formula	space group	theory	remark	enthalpy of formation [eV/atom]
orthorhombic Rb2TaNbO6	Imm2	r2SCAN+rVV10	doubtful: it includes the strain energy of another functional's geometry	-2.80